formula & space group & theory & n_⊥c (λ = 589 nm) & n_c(589 nm) \\
\hline
tetragonal Mn2GeSe4 & I-4 & r²SCAN+rVV10 shifted to the HSE06 gap & 2.90 & 2.93 \\
trigonal Cs3Ag2UBr9 & P-3m1 & r²SCAN+U shifted to the HSE06 gap & 1.41 & 1.29 \\